Computed values

According to DFT-r2SCAN, an Al–vacancy defect pair (Al_Zr–V_O) in HfZrO4 [Pc] (+1 charge state, polar o-phase, Hf and Zr ordered on alternate (001) planes, O site with O–Zr = 2.04–2.16 Å (×2) and O–Hf = 2.13 Å (×1)) (remark: such values missed their lab check) has an O 1s E_B(defective) − E_B(pristine) in the initial-state picture for an atom 3.1 Å from the defect centre of 0.16 eV, a mean initial-state O 1s binding energy shift of 2 atoms at 3.2 Å from the defect centre, relative to the pristine crystal of 0.19 eV, an O 1s E_B(defective) − E_B(pristine) in the initial-state picture for an atom 3.3 Å from the defect centre of 0.27 eV, an O 1s E_B(defective) − E_B(pristine) in the initial-state picture for an atom 3.4 Å from the defect centre of 0.51 eV, an O 1s E_B(defective) − E_B(pristine) in the initial-state picture for an atom 3.7 Å from the defect centre of 0.15 eV and an O 1s E_B(defective) − E_B(pristine) in the initial-state picture for an atom 4.9 Å from the defect centre of 0.38 eV. At the DFT-r2SCAN level, Si on La's site next to a vacancy of La in hexagonal La2O3 [P-3m1] (charge -2) (remark: such values missed their lab check) shows an O 1s E_B(defective) − E_B(pristine) in the initial-state picture for an atom 4.3 Å from the defect centre of -0.56 eV, an O 1s E_B(defective) − E_B(pristine) in the initial-state picture for an atom 4.4 Å from the defect centre of -0.51 eV, an O 1s E_B(defective) − E_B(pristine) in the initial-state picture for an atom 4.6 Å from the defect centre of -0.51 eV, an O 1s E_B(defective) − E_B(pristine) in the initial-state picture for an atom 4.8 Å from the defect centre of -0.14 eV and an O 1s E_B(defective) − E_B(pristine) in the initial-state picture for an atom 5.2 Å from the defect centre of -0.48 eV. According to DFT-r2SCAN, a Ge–vacancy defect pair (Ge_Si–V_Si) in low quartz (SiO2) (net charge 0 e) (remark: such values missed their lab check) has an O 1s E_B(defective) − E_B(pristine) in the initial-state picture for an atom 3.1 Å from the defect centre of -0.21 eV, an O 1s E_B(defective) − E_B(pristine) in the initial-state picture for an atom 3.3 Å from the defect centre of -0.02 eV, an O 1s E_B(defective) − E_B(pristine) in the initial-state picture for an atom 3.6 Å from the defect centre of 0.17 eV, an O 1s E_B(defective) − E_B(pristine) in the initial-state picture for an atom 3.7 Å from the defect centre of -0.14 eV, an O 1s E_B(defective) − E_B(pristine) in the initial-state picture for an atom 4.2 Å from the defect centre of 0.19 eV and an O 1s E_B(defective) − E_B(pristine) in the initial-state picture for an atom 4.3 Å from the defect centre of 0.10 eV. At the DFT-r2SCAN level, a Si–vacancy defect pair (Si_Al–V_O) in alpha-Al2O3 [R-3c] (net charge +1 e) (remark: such values missed their lab check) shows an O 1s E_B(defective) − E_B(pristine) in the initial-state picture for an atom 3.0 Å from the defect centre of 0.42 eV, an O 1s E_B(defective) − E_B(pristine) in the initial-state picture for an atom 3.2 Å from the defect centre of 0.65 eV and an O 1s E_B(defective) − E_B(pristine) in the initial-state picture for an atom 3.4 Å from the defect centre of 0.59 eV. At the DFT-r2SCAN level, an Au-on-In substitution in bixbyite In2O3 (0 charge state, on the indium site with 6 oxygen neighbors between 2.13 and 2.23 Å) (remark: such values missed their lab check) shows a mean initial-state O 1s binding energy shift of 2 atoms at 2.0 Å from the defect centre, relative to the pristine crystal of 0.85 eV, a mean initial-state O 1s binding energy shift of 2 atoms at 2.1 Å from the defect centre, relative to the pristine crystal of 0.73 eV and a mean initial-state O 1s binding energy shift of 2 atoms at 2.6 Å from the defect centre, relative to the pristine crystal of -0.76 eV. According to DFT-r2SCAN, a Li-on-Hf substitution in m-HfO2 (net charge -1 e) (remark: such values missed their lab check) has an O 1s E_B(defective) − E_B(pristine) in the initial-state picture for an atom 1.9 Å from the defect centre of -0.85 eV, an O 1s E_B(defective) − E_B(pristine) in the initial-state picture for an atom 2.0 Å from the defect centre of -0.85 eV, an O 1s E_B(defective) − E_B(pristine) in the initial-state picture for an atom 2.1 Å from the defect centre of 1.47 eV, an O 1s E_B(defective) − E_B(pristine) in the initial-state picture for an atom 2.2 Å from the defect centre of -0.67 eV, an O 1s E_B(defective) − E_B(pristine) in the initial-state picture for an atom 2.3 Å from the defect centre of 1.92 eV and an O 1s E_B(defective) − E_B(pristine) in the initial-state picture for an atom 2.5 Å from the defect centre of -0.56 eV. According to DFT-r2SCAN, F on O's site next to N on O's site in beta-Ga2O3 [C2/m] (charge 0, on the O site with 3 Ga at 1.84 to 1.94 Å and the O site with 4 Ga at 1.87 to 2.07 Å) (remark: such values missed their lab check) has a mean initial-state O 1s binding energy shift of 2 atoms at 2.5 Å from the defect centre, relative to the pristine crystal of -0.27 eV, a mean initial-state O 1s binding energy shift of 2 atoms at 2.6 Å from the defect centre, relative to the pristine crystal of -0.02 eV, an initial-state O 1s core-level binding-energy shift relative to the perfect crystal, averaged over 2 atoms 3.8 Å from the defect center (3rd highest value among 3 site types at that distance) of -0.14 eV, an O 1s BE(defective) − BE(pristine), initial state only, single atom, 2nd highest value of 3 kinds of site at 3.8 Å from the defect centre of 0.00 eV, an initial-state ΔE_B(O 1s) w.r.t. perfect crystal (mean of 2 atoms at r = 3.8 Å from defect center, highest-valued of 3 site types at this r) of 0.23 eV and an O 1s E_B(defective) − E_B(pristine) in the initial-state picture for an atom 4.4 Å from the defect centre of 0.20 eV. At the DFT-r2SCAN level, the H interstitial in InGaZnO4 [P2/m] (Ga/Zn row ordering, q = +1) (remark: such values missed their lab check) shows an initial-state O 1s core-level binding-energy shift relative to the perfect crystal (single atom 3.6 Å from the defect center, highest value among 3 inequivalent sites at that distance) of 0.70 eV. At the DFT-r2SCAN level, a Cl–F defect pair (Cl_O–F_O) in monoclinic ZrO2 [P21/c] (+2 charge state, on the oxygen site with 3 zirconium neighbors between 2.05 and 2.16 Å) (remark: such values missed their lab check) shows an O 1s E_B(defective) − E_B(pristine) in the initial-state picture for an atom 2.3 Å from the defect centre of 0.36 eV, an O 1s E_B(defective) − E_B(pristine) in the initial-state picture for an atom 2.5 Å from the defect centre of 0.58 eV, an O 1s E_B(defective) − E_B(pristine) in the initial-state picture for an atom 3.3 Å from the defect centre of 0.42 eV, an O 1s E_B(defective) − E_B(pristine) in the initial-state picture for an atom 3.4 Å from the defect centre of 0.70 eV, a mean initial-state O 1s binding energy shift of 2 atoms at 3.5 Å from the defect centre, relative to the pristine crystal of 0.23 eV and an O 1s E_B(defective) − E_B(pristine) in the initial-state picture for an atom 3.7 Å from the defect centre of 0.32 eV. At the DFT-r2SCAN level, a F–S defect pair (F_O–S_O) in wurtzite ZnO [P63mc] (net charge +1 e) (remark: such values missed their lab check) shows a mean initial-state O 1s binding energy shift of 2 atoms at 3.6 Å from the defect centre, relative to the pristine crystal of 0.52 eV, an O 1s E_B(defective) − E_B(pristine) in the initial-state picture for an atom 3.9 Å from the defect centre of 0.57 eV, a mean initial-state O 1s binding energy shift of 2 atoms at 4.2 Å from the defect centre, relative to the pristine crystal of 0.48 eV, an O 1s E_B(defective) − E_B(pristine) in the initial-state picture for an atom 4.5 Å from the defect centre of 0.48 eV and an O 1s E_B(defective) − E_B(pristine) in the initial-state picture for an atom 4.6 Å from the defect centre of 0.48 eV. According to DFT-r2SCAN, a Ga–vacancy defect pair (Ga_Sn–V_O) in rutile SnO2 [P42/mnm] (net charge +1 e) (remark: such values missed their lab check) has a mean initial-state O 1s binding energy shift of 4 atoms at 2.1 Å from the defect centre, relative to the pristine crystal of 0.12 eV, an O 1s E_B(defective) − E_B(pristine) in the initial-state picture for an atom 3.0 Å from the defect centre of 0.10 eV, an O 1s E_B(defective) − E_B(pristine) in the initial-state picture for an atom 3.4 Å from the defect centre of 0.47 eV, a mean initial-state O 1s binding energy shift of 2 atoms at 3.5 Å from the defect centre, relative to the pristine crystal of 0.63 eV, a mean initial-state O 1s binding energy shift of 2 atoms at 3.6 Å from the defect centre, relative to the pristine crystal of 0.61 eV and an O 1s E_B(defective) − E_B(pristine) in the initial-state picture for an atom 3.7 Å from the defect centre of 1.16 eV. According to DFT-r2SCAN, the H interstitial in alpha-quartz GeO2 (net charge +1 e) (remark: such values missed their lab check) has an O 1s E_B(defective) − E_B(pristine) in the initial-state picture for an atom 3.4 Å from the defect centre of 0.91 eV, a Ge 2p E_B(defective) − E_B(pristine) in the initial-state picture for an atom 3.4 Å from the defect centre of 0.53 eV and an O 1s E_B(defective) − E_B(pristine) in the initial-state picture for an atom 3.7 Å from the defect centre of 0.90 eV. At the DFT-r2SCAN level, a F-on-O substitution in cubic Sc2O3 (net charge +1 e) (remark: such values missed their lab check) shows an O 1s E_B(defective) − E_B(pristine) in the initial-state picture for an atom 4.3 Å from the defect centre of 0.36 eV.